Simulation summary

At the r²SCAN level, YCu₄Al₈ (I4/mmm) shows a G of 72.5 GPa, an elastic modulus (E) of 179 GPa, a Poisson's ratio ν of 0.24, a ρ_calc of 4.77 g/cm³, a bulk modulus (K) of 114 GPa and a universal anisotropy index A^U of 0.03.

According to r²SCAN+rVV10, β-MgCl₂ (P-3m1) has a G of 14.0 GPa, an elastic modulus (E) of 35.2 GPa, a Poisson's ratio ν of 0.25, a ρ_calc of 2.39 g/cm³, a bulk modulus (K) of 19.6 GPa and a universal anisotropy index A^U of 4.1. In the lab, MgCl2 (R-3m) shows a density of 2.3 g/cm³ (298 K).